Computed values

Within r2SCAN+rVV10, the band of the antisymmetric deformation of CH3 bonded to Ge (2 modes per cell) at the reacting site after the step SiH3CH3(g) → SiH3* + CH3* (at neighbouring atoms of two dimers in one row (bare Ge and bare Ge)) on otherwise hydrogen-saturated 2×1 silicon (001) surface (simulation cell of 2.4 nm²) (remark: the product may have lower forms) is found to have a harmonic freq. (intensity-weighted avg.) of 1441 cm⁻¹ and a harmonic frequency with H replaced by D of 1042 cm⁻¹.
Within DFT (PBEsol), zinc-blende boron phosphide (F-43m) is found to have a P–B distance to the 4 nearest B neighbors of 1.96 angstrom and a P–B stretching force constant for the 4 nearest B neighbors of 9.5 eV/Å².
Within HSE06 on r2SCAN+rVV10 geometries, scandium-doped Hf<sub>0.5</sub>Zr<sub>0.5</sub>O<sub>2</sub> in the polar Pca2_1 phase, Sc on 6.25% of cation sites with compensating V_O on 1.56% of O sites (ε = +1% (biaxial), (001) film, Hf<sub>15</sub>Zr<sub>15</sub>Sc<sub>2</sub>O<sub>63</sub> SQS supercell, uniform P reversal along the tetragonal-mediated path) is found to have a calculated band gap (at the transition state) of 5.5 eV.
a free-standing (001) slab of polar orthorhombic (Pca21) HfO<sub>2</sub> with 6 cation layers (polar axis along c, 1 H<sub>2</sub>O adsorbed on each surface and 1 H⁺ transferred from the positive to the negative surface per 26 Å² cell) was studied in HSE06 on r2SCAN+rVV10 geometries (remark: not checked against measurements; sensitive to the arrangement of H), where its vacuum level of the positively polarized surface relative to the negatively polarized surface equals 1.29 eV.